Simulation summary

Sn2TiTe2Se4 (C2/m, no. 12)
functional: HSE06
theoretical band gap: 0.00 eV